First-principles data

formula  symmetry  case  theory  result
Sc5Al2N7  C2/m, #12  -0.5% isotropic strain within the (001) plane  DFT-PBEsol  largest N–ligand distance in the first coordination shell 2.249 Å; lattice strain perpendicular to the (001) planes 0.291 %
InFe3O6  R3, #146  -  PBEsol+U  net spin moment 0.50 μB per atom